Calculated properties

SevenNet-l3i5 (machine-learned potential) run on CuHf (space group Pm-3m) finished: longitudinal acoustic velocity (polycrystalline average) = 3.889 km s⁻¹, polycrystalline transverse sound velocity = 1.684 km s⁻¹, Debye temperature (elastic) = 220.5 K
LDA run on NbAu5 (space group No. 65), (001) plane strained biaxially by +2%, remaining dimensions unchanged finished: average DOS within approximately ±0.2 eV of the Fermi level = 0.882 states/eV per atom
PBEsol0 run on BeCd3S4 (space group No. 121), +2% [110] uniaxial strain, lateral dimensions fixed finished: computed band gap = 3.14 eV
HSE06 run on NpMn2Si2 (space group No. 139) (remark: doubtful) finished: volume per atom = 18.3 Å^3/atom
PBEsol run on TaNbN2 (space group Imm2), -3% biaxial strain in the (001) plane, other dimensions held (remark: without LO-TO splitting) finished: ω_max(Γ) = 635 cm⁻¹
PBEsol run on Ta3VMn4Co8 (space group Pm-3m), +1% biaxial strain in the (111) plane finished: volume per atom = 12.5 Å^3/atom
r2SCAN run on triclinic CuWO4, under 6 GPa (remark: doubtful: the cell's symmetry or starting geometry may have kept it from a lower structure) finished: first-shell O bond distance (max.) = 2.102 Å, volume strain εV = -6.720 %
PBEsol run on Zr2SiC (space group No. 194) finished: formation enthalpy = -0.87 eV atom⁻¹